HSE06 on r²SCAN geometries run on a-InGaZnO4 at a low density of 5.53 g/cm³, Ga atom (bonded to 5 O at 1.84 to 2.27 Å), pristine structure from quench run 1 (remark: such values missed their lab check; a learned potential made the glass) finished: ⁷¹Ga NMR quadrupolar coupling parameter C_Q = -21.6 MHz
HSE06 ΔSCF on r²SCAN+rVV10 geometries run on amorphous HfO2 with a surface OH density of 6.7 nm⁻², surface Hf atom (bonded to 6 O, and to O of the adsorbate; 3.2 Å below the adsorbate-free surface's top heavy atom) beside intact adsorbed tBuCOOH, adsorbate coverage of 0.84 per nm² (remark: its lab check passed, but had no case like this; one small patch, and a learned potential made the glass; at best metastable, as a reacted form is lower; less sure for a transition metal in a compound) finished: hafnium 4f7/2 core-electron binding energy shift (ΔCEBE) from the same level in the substrate = 0.36 eV